An H atom (of a hydroxyl; nearest O at 1.016 and 1.58 Å; its O has Ga at 1.87 Å (which has 4 O), Ga at 1.89 Å (5 O)) at interstitial H (charge +1; as a hydroxyl; nearest metals Ga at 2.3 Å, Ga at 2.6 Å, In at 2.7 Å, Ga at 2.8 Å and In at 3.0 Å) in amorphous 1:2:1 indium-gallium-zinc oxide was studied in HSE06 on r²SCAN geometries (remark: such values missed their lab check, which had only other elements; a learned potential made the glass), where its quadrupole coupling C_Q of ²H equals 0.159 MHz and its field-gradient asymmetry η equals 0.11.
Within LAK on r²SCAN geometries, an H atom (of a hydroxyl; nearest O at 0.965 and 2.40 Å; its O has In at 2.28 Å (which has 6 O), In at 2.41 Å (6 O), In at 2.48 Å (6 O)) at interstitial H (charge +1; as a hydroxyl; nearest metals In at 2.7 Å, Zn at 2.7 Å, Zn at 2.8 Å, In at 2.8 Å and In at 2.9 Å) in amorphous 4:1:1 indium-gallium-zinc oxide (remark: such values missed their lab check, which had only other elements; a learned potential made the glass) is found to have a quadrupole coupling C_Q of ²H of 0.311 MHz and a field-gradient asymmetry η of 0.04.
Within LAK on r²SCAN geometries, an H atom (of a hydroxyl; nearest O at 0.981 and 1.65 Å; its O has Ga at 1.85 Å (which has 4 O), Zn at 2.13 Å (5 O)) at interstitial H (charge -1; as a hydroxyl; nearest metals Ga at 2.3 Å, Ga at 2.5 Å, Ga at 2.6 Å, Zn at 2.7 Å and Ga at 2.9 Å) in amorphous Ga-Zn oxide (Ga:Zn = 5:1) (remark: such values missed their lab check, which had only other elements; a learned potential made the glass; metals trap two of the electrons) is found to have a quadrupole coupling C_Q of ²H of 0.235 MHz and a field-gradient asymmetry η of 0.09.
An H atom (neighbours In at 1.76 Å (which has 5 O), Zn at 1.84 Å (4 O); nearest O at 2.27 and 2.52 Å) at an O vacancy holding one H (charge -1; as H on metal; the missing O was bonded to 3 In and 1 Zn; nearest metals In at 1.9 Å, In at 2.1 Å, In at 2.6 Å, Zn at 2.7 Å and In at 2.9 Å) in amorphous In-Zn oxide (In:Zn = 2:1) was studied in DFT (r2SCAN) (remark: such values missed their lab check, which had only other elements; a learned potential made the glass; it may ionize in a larger cell; metals trap two of the electrons, and in HSE06 such forms are almost never as stable as charge +1), where its quadrupole coupling C_Q of ²H equals 0.051 MHz and its field-gradient asymmetry η equals 0.33.
An H atom (neighbours Ga at 1.74 Å (which has 3 O), In at 2.08 Å (5 O), In at 2.34 Å (5 O); nearest O at 2.61 and 2.75 Å) at an O vacancy holding two H (charge +2; as one H on metal and a hydroxyl; the missing O was bonded to 2 In and 1 Ga; nearest metals Ga at 1.9 Å, In at 2.2 Å, In at 2.2 Å, In at 3.4 Å and In at 3.7 Å) in non-crystalline In-Ga oxide of metal composition In:Ga = 2:1 was studied in LAK on r²SCAN geometries (remark: such values missed their lab check, which had only other elements; a learned potential made the glass), where its quadrupole coupling C_Q of ²H equals 0.047 MHz and its field-gradient asymmetry η equals 0.49.
An H atom (neighbours Zn at 1.62 Å (which has 3 O), Zn at 1.82 Å (4 O); nearest O at 2.60 and 2.67 Å) at an O vacancy holding one H (charge -1; as H on metal; the missing O was bonded to 4 Zn; nearest metals Zn at 1.8 Å, Zn at 1.8 Å, Zn at 2.0 Å, Zn at 2.2 Å and Ga at 3.1 Å) in non-crystalline Ga-Zn oxide of metal composition Ga:Zn = 1:2 was studied in HSE06 on r²SCAN geometries (remark: such values missed their lab check, which had only other elements; a learned potential made the glass; it may ionize in a larger cell; metals trap two of the electrons, and in HSE06 such forms are almost never as stable as charge +1), where its quadrupole coupling C_Q of ²H equals 0.070 MHz and its field-gradient asymmetry η equals 0.12.
An H atom (neighbours Zn at 1.64 Å (which has 3 O), Zn at 1.71 Å (2 O); nearest O at 2.62 and 2.63 Å) at an O vacancy with one H 2.1 Å away (charge -1; as H on metal; the missing O was bonded to 1 In, 1 Ga and 1 Zn; the metals nearest to the vacant site are Zn at 1.5 Å, Ga at 1.6 Å, In at 2.4 Å, Ga at 3.1 Å and Zn at 3.3 Å) in amorphous 1:3:2 indium-gallium-zinc oxide was studied in HSE06 on r²SCAN geometries (remark: such values missed their lab check, which had only other elements; a learned potential made the glass; the structure isn't a minimum in HSE06; metals trap two of the electrons, and in HSE06 such forms are almost never as stable as charge +1), where its quadrupole coupling C_Q of ²H equals 0.091 MHz and its field-gradient asymmetry η equals 0.07.
An H atom (neighbours In at 1.70 Å (which has 4 O), Zn at 1.81 Å (5 O), In at 2.41 Å (4 O); nearest O at 2.17 and 2.50 Å) at an O vacancy with one H 2.3 Å away (charge -1; as H on metal; the missing O was bonded to 3 In and 1 Ga; the metals nearest to the vacant site are Ga at 1.8 Å, In at 2.1 Å, In at 2.3 Å, In at 2.7 Å and Zn at 3.0 Å) in amorphous 3:1:2 indium-gallium-zinc oxide was studied in DFT (r2SCAN) (remark: such values missed their lab check, which had only other elements; a learned potential made the glass; the structure isn't a minimum in HSE06; it may ionize in a larger cell; metals trap two of the electrons, and in HSE06 such forms are almost never as stable as charge +1), where its quadrupole coupling C_Q of ²H equals 0.083 MHz and its field-gradient asymmetry η equals 0.28.
An H atom (of a hydroxyl; nearest O at 0.974 and 2.04 Å; its O has Ga at 1.85 Å (which has 4 O), In at 2.15 Å (6 O)) at interstitial H (charge +1; as a hydroxyl; nearest metals Ga at 2.4 Å, In at 2.6 Å, In at 2.7 Å, In at 3.0 Å and Ga at 3.1 Å) in non-crystalline In-Ga oxide of metal composition In:Ga = 1:2 was studied in HSE06 on r²SCAN geometries (remark: such values missed their lab check, which had only other elements; a learned potential made the glass), where its quadrupole coupling C_Q of ²H equals 0.265 MHz and its field-gradient asymmetry η equals 0.09.
Within DFT (r2SCAN), an H atom (of a hydroxyl; nearest O at 0.973 and 2.11 Å; its O has Ga at 1.89 Å (which has 4 O), Ga at 1.92 Å (4 O)) at interstitial H (charge +1; as a hydroxyl; nearest metals Ga at 2.4 Å, Ga at 2.5 Å, Ga at 2.7 Å, Ga at 3.0 Å and Ga at 3.5 Å) in glassy Ga₂O₃ (remark: such values missed their lab check, which had only other elements; a learned potential made the glass; includes a lasting rearrangement of the glass) is found to have a quadrupole coupling C_Q of ²H of 0.271 MHz and a field-gradient asymmetry η of 0.08.
An H atom (of a hydroxyl; nearest O at 0.984 and 1.91 Å; its O has In at 2.23 Å (which has 6 O), In at 2.26 Å (5 O), In at 2.28 Å (5 O)) at interstitial H (charge +1; as a hydroxyl; nearest metals In at 2.4 Å, In at 2.6 Å, Zn at 2.8 Å, In at 2.8 Å and In at 2.8 Å) in non-crystalline In-Zn oxide of metal composition In:Zn = 5:1 was studied in LAK on r²SCAN geometries (remark: such values missed their lab check, which had only other elements; a learned potential made the glass), where its quadrupole coupling C_Q of ²H equals 0.239 MHz and its field-gradient asymmetry η equals 0.07.
Within LAK on r²SCAN geometries, an H atom (neighbours Ga at 1.56 Å (which has 3 O); nearest O at 2.57 and 2.72 Å) at an O vacancy holding two H (charge +2; as one H on metal and a hydroxyl; the missing O was bonded to 3 Ga; nearest metals Ga at 1.5 Å, Zn at 2.9 Å, Ga at 3.0 Å, Ga at 3.0 Å and Ga at 3.0 Å) in amorphous In-Ga-Zn oxide (In:Ga:Zn = 1:4:1) (remark: such values missed their lab check, which had only other elements; a learned potential made the glass; includes a lasting rearrangement of the glass) is found to have a quadrupole coupling C_Q of ²H of 0.078 MHz and a field-gradient asymmetry η of 0.04.